DFT results

r2SCAN+rVV10 predicts that GaN (wurtzite), Ca content 8.33% and Ti content 8.33% of cation sites ((0001) growth plane, 0% biaxial strain, one quasi-random Ga40Ca4Ti4N48 simulation cell, free of domain walls) (remark: this method missed its lab check) has a d33,f along the film normal of 3.72 pm/V.
HSE06 gives La,Mo-codoped polar orthorhombic HfO2 (Pca2₁) with 12.5% La and 6.25% Mo on the cation sites (at zero stress, single quasirandom Hf26La4Mo2O64 supercell without domain walls, tensor axes: 1 long axis, 3 along P (P = 0 in fluorite)) (remark: not checked against measurements) a d33,f (clamped film, along c) of -9.66 pm/V.
LDA predicts that polar orthorhombic (Pca21) HfO2 with Sc on 12.5% of the cation sites and compensating vacancies on 3.12% of the O sites (biaxially strained (0%) (001) film, one Hf28Sc4O62 special quasi-random supercell, monodomain state, direction 1 the long axis and direction 3 the polar axis, with P measured from fluorite) (remark: not checked against measurements) has a d33,f along the film normal of -2.38 pm/V.